Crystal, Space group, Case, Functional, Remark, Work function [eV]
Ba₃MgGe₂(010), "Ibam, no. 72", 7.7 Å thick, DFT-PBEsol, -, 1.92
NbW₂S₃Te₃, "Cm, no. 8", "sheet, 1 layer thick", r2SCAN+rVV10, doubtful, 5.03
FeRh₂Ge(100), "I4/mmm, no. 139", 4.0 Å thick, DFT-HSE06, -, 4.44
Pd₇Al₃(110), "C2/m, no. 12", 3.9 Å thick, r2SCAN+D3(BJ), -, 4.68
Hf3IrAu2Al3, P-62m, "(10-10) surface, 17.3 Å film", DFT-r2SCAN, -, 3.65
CaRu₂GeAs(100), "I4mm, no. 107", 8.4 Å thick, r2SCAN+rVV10, -, 4.28
LaZn₄(110), "Cmcm, no. 63", 5.3 Å thick, HISS, -, 3.53
BaRh2In, R-3m, "(10-10) surface, 5.3 Å film", DFT-r2SCAN, -, 2.59
VRuIrGa(110), "F-43m, no. 216", 4.2 Å thick, DFT-PBEsol, -, 4.78
Ni₃AsS(010), "Pmc2₁, no. 26", 12.9 Å thick, DFT-PBEsol, -, 4.78
NbNi₃, -, "(0001) film, ~13 Å thick", HISS, -, 5.02
AuAg₂S₂(101), "I4/mmm, no. 139", 10.8 Å thick, r2SCAN+SOC, -, 5.58
RuCoGa₂(110), "Fm-3m, no. 225", 4.1 Å thick, DFT (LDA), -, 4.99
La₃Co(100), "Pnma, no. 62", 3.5 Å thick, DFT-r2SCAN, -, 2.58
LaIrPdGa2, P4/nmm, "(100) surface, 6.4 Å film", DFT-r2SCAN, -, 3.87
LaRhIn(10-10), "P-62m, no. 189", 6.5 Å thick, r2SCAN+D3(BJ), -, 2.75